O interstitial in low-density amorphous InGaZnO4 (5.24 g/cm³), at a site where it rests at charge 0 as a peroxide ion, with O bonded to In at 2.18 Å, In at 2.21 Å, and O bonded to Ga at 1.96 Å, In at 2.22 Å; HSE06 (relaxed in HSE06) (remark: a learned potential made the glass; not checked against measurements, and a related check on crystals missed; the RPA puts such levels lower in energy; one site in one model); (−2/0) thermodynamic transition level below the conduction band edge: 1.38 eV